Computed values

Crystal; Symmetry; Case; Functional; Remark; ⁷³Ge Fermi contact hyperfine interaction [MHz]; Anisotropic ⁷³Ge hyperfine coupling constant b (A∥ = a + 2b) [MHz]
diamond-cubic Ge; No. 227; substitutional Bi atom paired with a substitutional P atom, at the measured lattice, charge +1, spin 1/2, about Cs symmetry, nucleus: Ge with 4 Ge at 2.44 to 2.45 Å, 10.46 Å from the atom with the most spin, mean of 2 alike; HSE06 hybrid DFT; "this charge is never the stable one; the isotropic part lacks core polarization"; -9.97; -0.39